Mo³⁺ in Cs2NaInCl6 at P = 2 GPa by our DFT code and PySCF (periodic CASCI) -> ²E level 1.167 eV, Stokes shift of ⁴T2 0.566 eV, emission energy 1.167 eV